Computed values

Crystal, Symmetry, Case, Theory, Remark, Result, measured
monoclinic ordered Sn0.5Si2.5N4, "Pm, No. 6", sheared by +6.75% between the [010] and [001] axes, DD-RSH-CAM, -, reflectance at 589 nm 10.39 %; refractive index at 589 nm 1.951; extinction coefficient at 589 nm 0.000; refractive index at 193 nm 2.350; extinction coefficient at 193 nm 0.153, -
trigonal Cu7Si2, "P-3m1, No. 164", at a pressure of 12 GPa, DFT (LDA), -, reflectance at 589 nm 44.34 %; refractive index at 589 nm 2.185; extinction coefficient at 589 nm 2.358; refractive index at 193 nm 1.660; extinction coefficient at 193 nm 1.951, -
tetragonal Zr2MoSi2, "P4/mbm, No. 127", sheared by +5.4% between the [110] and [001] axes, BEEF-vdW, -, reflectance at 589 nm 54.94 %; refractive index at 589 nm 3.663; extinction coefficient at 589 nm 3.283; refractive index at 193 nm 2.200; extinction coefficient at 193 nm 2.540, -
tetragonal W3CrO12, "I4mm, No. 107", same cell size and shape as W3MoO12, DFT-PBEsol, -, reflectance at 589 nm 33.01 %; refractive index at 589 nm 2.810; refractive index at 193 nm 0.941; extinction coefficient at 193 nm 1.212, -
tetragonal FeV2Si2, "P4/mbm, No. 127", -, HLE17, doubtful, reflectance at 589 nm 50.00 %; refractive index at 589 nm 3.134; extinction coefficient at 589 nm 2.825; refractive index at 193 nm 2.057; extinction coefficient at 193 nm 2.191, -
GeSnS2Te2, P-3m1, -, rev-vdW-DF2, -, reflectance at 589 nm 49.51 %; refractive index at 589 nm 2.433; extinction coefficient at 589 nm 2.737; refractive index at 193 nm 1.098; extinction coefficient at 193 nm 2.168, -
2H-WTe2, P63/mmc, +1.5% uniaxial strain along [11-20], MN12-SX, -, reflectance at 589 nm 41.09 %; refractive index at 589 nm 4.402; extinction coefficient at 589 nm 0.843; refractive index at 193 nm 1.468; extinction coefficient at 193 nm 2.415, -
monoclinic Hg5Sn2S7, "C2/m, No. 12", at a pressure of 2 GPa, mTASK, -, reflectance at 589 nm 32.28 %; refractive index at 589 nm 1.678; extinction coefficient at 589 nm 1.655; refractive index at 193 nm 1.326; extinction coefficient at 193 nm 1.728, -
orthorhombic CrRhNi2, "F222, No. 22", -, DFT (r2SCAN), doubtful, reflectance at 589 nm 64.28 %; refractive index at 589 nm 2.925; extinction coefficient at 589 nm 4.165; refractive index at 193 nm 0.859; extinction coefficient at 193 nm 2.157, -
tetragonal Y2Pt4ZnPb3, "P-4m2, No. 115", same cell size and shape as Y2Pt4ZnGa3, DFT (r2SCAN), -, reflectance at 589 nm 49.22 %; refractive index at 589 nm 2.120; extinction coefficient at 589 nm 2.639; refractive index at 193 nm 1.693; extinction coefficient at 193 nm 1.755, -
tetragonal BaYMn2O6, "P4/mmm, No. 123", -, DFT-PBEsol, -, reflectance at 589 nm 15.47 %; refractive index at 589 nm 1.971; extinction coefficient at 589 nm 0.708; refractive index at 193 nm 2.120; extinction coefficient at 193 nm 1.096; lowest optical phonon at the zone centre (negative if imaginary) -97.04 cm⁻¹, -
cubic Sr2Ir, "Fm-3m, No. 225", -, DFT-PBEsol, -, reflectance at 589 nm 35.81 %; refractive index at 589 nm 2.268; extinction coefficient at 589 nm 1.858; refractive index at 193 nm 1.222; extinction coefficient at 193 nm 1.932, -
Co4N, Pm-3m, at 12 GPa, vdW-DF2, -, reflectance at 589 nm 56.44 %; refractive index at 589 nm 2.574; extinction coefficient at 589 nm 3.296; refractive index at 193 nm 1.006; extinction coefficient at 193 nm 2.144, -
PtMoO4, P2/c, on the lattice of NiMoO4, DFT-PBEsol, -, reflectance at 589 nm 48.75 %; refractive index at 589 nm 3.011; extinction coefficient at 589 nm 2.723; refractive index at 193 nm 2.152; extinction coefficient at 193 nm 1.571, -
V4GaGe, P4/mmm, -, r²SCAN+rVV10, -, reflectance at 589 nm 53.48 %; refractive index at 589 nm 4.064; extinction coefficient at 589 nm 3.049; refractive index at 193 nm 1.833; extinction coefficient at 193 nm 2.472, -
tetragonal O, "P42/mnm, No. 136", at a pressure of 4 GPa, rev-vdW-DF2, -, reflectance at 589 nm 4.706 %; refractive index at 589 nm 1.554; extinction coefficient at 589 nm 0.001; refractive index at 193 nm 1.974; extinction coefficient at 193 nm 1.035, O2 (solid) at ambient pressure: refractive index = 1.25 (4 K)
orthorhombic WGe2, "Fddd, No. 70", -, DFT (r2SCAN), -, reflectance at 589 nm 57.70 %; refractive index at 589 nm 5.193; refractive index at 193 nm 2.673; extinction coefficient at 193 nm 3.550, -
trigonal KMoOsO6, "P312, No. 149", -, DFT-PBEsol, doubtful, reflectance at 589 nm 10.30 %; refractive index at 589 nm 1.849; extinction coefficient at 589 nm 0.358; refractive index at 193 nm 2.169; extinction coefficient at 193 nm 0.685, -
tetragonal Au2Ag2Ga, "P4/mbm, No. 127", "uniaxial strain ∥ [110]: -3%, transverse dimensions constant", DFT (r2SCAN), -, reflectance at 589 nm 82.35 %; refractive index at 589 nm 0.923; extinction coefficient at 589 nm 4.149; refractive index at 193 nm 1.155; extinction coefficient at 193 nm 1.424, -
Al5NAs2Sb2, Cm, -, MS-B86bl, -, reflectance at 589 nm 29.92 %; refractive index at 589 nm 3.383; extinction coefficient at 589 nm 0.311; refractive index at 193 nm 1.221; extinction coefficient at 193 nm 2.446, -
inverse perovskite Sr3SnO, -, -, DFT-PBEsol, -, reflectance at 589 nm 39.83 %; refractive index at 589 nm 3.388; extinction coefficient at 589 nm 1.808; refractive index at 193 nm 0.810; extinction coefficient at 193 nm 1.330, -
tetragonal TaMoN, "P4/nmm, No. 129", +2% uniaxial strain parallel to [001], DFT (r2SCAN), doubtful: two programs disagree under PBEsol, reflectance at 589 nm 51.40 %; extinction coefficient at 589 nm 2.905; extinction coefficient at 193 nm 2.662, -
orthorhombic ZrNbCN, "Pmma, No. 51", +1% biaxial strain parallel to (001), DFT-PBEsol, -, reflectance at 589 nm 36.08 %; refractive index at 589 nm 2.469; extinction coefficient at 589 nm 1.849; refractive index at 193 nm 2.107; extinction coefficient at 193 nm 2.279, -
cubic Sr2MnNbO6, "Fm-3m, No. 225", initial space group: Fm-3m, DFT-PBEsol, doubtful, reflectance at 589 nm 15.10 %; refractive index at 589 nm 2.232; extinction coefficient at 589 nm 0.267; refractive index at 193 nm 1.544; extinction coefficient at 193 nm 1.150, -